Computed values

missing C atom near the SiO$_2$/4H-SiC(1-100) interface, depth 0.2 Å on the 4H-SiC side of interface 1, 1O+3Si coordination
functional: r2SCAN meta-GGA
remark: one site in one model; the defect moves or rebonds away from this site; its rebonding leaves an atom further out short of a bond; the same calculation in HSE06 missed its lab check
thermodynamic charge-state transition energy (+1/0) measured from the valence band top of 4H-SiC: 1.14 eV

missing C atom near the Al$_2$O$_3$/4H-SiC(0001) interface, in 4H-SiC, 4.0 Å from Si-face Al$_2$O$_3$/4H-SiC(0001) interface 1, site coordinated by 4 Si
functional: HSE06 hybrid DFT
remark: one site in one model; this method missed its lab check
thermodynamic charge-state transition energy (+2/+1) measured from the valence band top of 4H-SiC: 1.51 eV
+2/+1 transition level below the CBM of 4H-SiC: 1.63 eV
ε(+2/+1) − E$_{VBM}$, a-Al$_2$O$_3$: 3.04 eV
separation between the amorphous Al$_2$O$_3$ conduction-band edge and the +2/+1 trap level, E$_C$ − E$_t$: 2.39 eV
thermodynamic charge-state transition energy (+1/0) measured from the valence band top of 4H-SiC: 1.58 eV
+1/0 transition level below the CBM of 4H-SiC: 1.56 eV